compound & symmetry & method & result \\
\hline
orthorhombic Ca$_4$BiNSe & Cmcm, orthorhombic & r2SCAN+rVV10 & m$_h$* along c 0.29 m0; effective mass of holes in the b direction 0.48 m0; hole effective mass along a 0.70 m0 \\
orthorhombic Cs$_2$PbBr$_3$F & Immm, orthorhombic & r2SCAN+rVV10 & effective mass of holes in the b direction 0.19 m0; hole effective mass along a 0.46 m0 \\
tetragonal InHCl & I4/mmm, tetragonal & r2SCAN+rVV10 & ab-plane hole mass 1.3 m0; m$_h$* along c 4.9 m0 \\
hexagonal LuYO$_3$ & P6$_3$/mmc, hexagonal & r²SCAN & ab-plane hole mass 3.1 m0; m$_h$* along c 0.75 m0 \\
monoclinic BiNiIn$_2$S$_6$ & P2$_1$/m, monoclinic & r2SCAN+rVV10 & hole effective mass at 5 degrees from the crystallographic c direction 1.3 m0; effective mass of holes in the b direction 1.5 m0; hole mass 5° off the bc-plane normal 5.5 m0 \\
orthorhombic La$_2$YSbO$_7$ & Imma, orthorhombic & r²SCAN & hole effective mass along a 0.74 m0; effective mass of holes in the b direction 2.2 m0; m$_h$* along c 3.8 m0 \\
rhombohedral NdZnPO & R$\bar{3}$m, rhombohedral & r²SCAN & ab-plane hole mass 0.34 m0; m$_h$* along c 4.2 m0 \\
BaV10O15 & Cmce & r2SCAN+U & m$_h$* along c 21 m0 \\
Ba8Fe8O21 & P1 & r2SCAN+U & m* of holes at 9° from the a-axis 0.65 m0; effective mass of holes at 13° to the ac-plane normal 3.1 m0 \\
tetragonal Mg$_{30}$ZnCoO$_{32}$ & P4/mmm, tetragonal & r2SCAN+U & ab-plane hole mass 17 m0; m$_h$* along c 0.72 m0 \\
tetragonal BeSe (beryllium selenide) & P4$_2$/mnm, tetragonal & r²SCAN & ab-plane hole mass 0.51 m0; m$_h$* along c 1.3 m0 \\
LiPb2GaBr6 & R3 & r2SCAN+rVV10 & ab-plane hole mass 4.0 m0; m$_h$* along c 1.5 m0 \\
triclinic C$_{16}$H$_{12}$N$_2$O$_4$S & P$\bar{1}$, triclinic & r2SCAN+rVV10 & hole mass 4° off [01$\bar{1}$] 3.3 m0; hole mass 12° off [111] 4.6 m0; m* of holes at 8° from the a-axis 6.7 m0 \\
tetragonal Rb$_3$CrF$_7$ & P4/mbm, tetragonal & r2SCAN+U & ab-plane hole mass 6.5 m0; m$_h$* along c 5.3 m0 \\
CsBiMgI6 & P312 & r2SCAN+rVV10 & ab-plane hole mass 4.8 m0 \\
monoclinic Tl$_3$Cu$_3$Ta$_2$S$_8$ & C2, monoclinic & r2SCAN+rVV10 & effective mass of holes in the b direction 0.97 m0; hole mass 19° off the bc-plane normal 3.2 m0; hole effective mass at 19 degrees from the crystallographic c direction 4.2 m0 \\
tetragonal Ca(PF$_6$)$_2$ (calcium hexafluorophosphate) & P$\bar{4}$m2, tetragonal & r2SCAN+rVV10 & ab-plane hole mass 8.4 m0; m$_h$* along c 3.8 m0 \\
monoclinic LiPuBr$_6$ & C2/m, monoclinic & r2SCAN+rVV10 & hole mass 8° off [10$\bar{1}$] 1.8 m0; effective mass of holes in the b direction 5.7 m0; hole mass 8° off [101] 8.1 m0 \\
trigonal AlUTiO$_6$ & P$\bar{3}$1c, trigonal & r2SCAN+U & ab-plane hole mass 16 m0 \\
trigonal BaCoIO$_6$ & P312, trigonal & r²SCAN & ab-plane hole mass 14 m0; m$_h$* along c 14 m0 \\
monoclinic Cs$_4$Re$_6$S$_{13}$ & C2/c, monoclinic & r2SCAN+rVV10 & m$_h$* (3° from c*) 1.0 m0; m* of holes at 3° from the a-axis 2.0 m0; effective mass of holes in the b direction 20 m0 \\
Ba2YScO5 & Cmc21 & r²SCAN & m$_h$* along c 4.6 m0; hole effective mass along a 5.9 m0; effective mass of holes in the b direction 11 m0 \\
rhombohedral YbBiBr$_6$ & R3, rhombohedral & r2SCAN+rVV10 & ab-plane hole mass 1.9 m0; m$_h$* along c 3.9 m0 \\
monoclinic K$_3$Ag$_3$Ta$_2$S$_8$ & C2/c, monoclinic & r2SCAN+rVV10 & effective mass of holes in the b direction 0.79 m0; hole mass 6° off the bc-plane normal 9.5 m0; hole effective mass at 6 degrees from the crystallographic c direction 31 m0 \\
monoclinic SrScO(AsO$_4$) & C2/c, monoclinic & r²SCAN & m$_h$* along c 0.45 m0 \\
trigonal PbCd$_2$Cl$_6$ & P$\bar{3}$1m, trigonal & r2SCAN+rVV10 & ab-plane hole mass 1.5 m0; m$_h$* along c 0.82 m0 \\
Li4CoAlO6 & C2 & r2SCAN+U & hole mass 15° off [101] 2.1 m0; effective mass of holes in the b direction 4.3 m0; hole mass 14° off [10$\bar{1}$] 5.5 m0 \\
monoclinic SrGeAs$_2$ & C2/c, monoclinic & r2SCAN+rVV10 & effective mass of holes in the b direction 0.93 m0; m* of holes at 2° from the a-axis 1.2 m0; m$_h$* (2° from c*) 2.0 m0 \\
BiIn2Te4 & I4/m & r2SCAN+rVV10 & ab-plane hole mass 0.44 m0; m$_h$* along c 3.1 m0 \\
monoclinic MgB$_2$S$_4$ & P2$_1$/c, monoclinic & r²SCAN & effective mass of holes in the b direction 0.83 m0; hole mass 12° off [101] 1.8 m0; hole mass 13° off [10$\bar{1}$] 3.4 m0 \\
Tl2HgSiF6 & C2/m & r²SCAN & m* of holes at 3° from the a-axis 0.51 m0; effective mass of holes in the b direction 0.95 m0; m$_h$* (3° from c*) 14 m0 \\
hexagonal BaTe (barium monotelluride) & P6$_3$/mmc, hexagonal & r2SCAN+rVV10 & ab-plane hole mass 1.6 m0; m$_h$* along c 0.16 m0 \\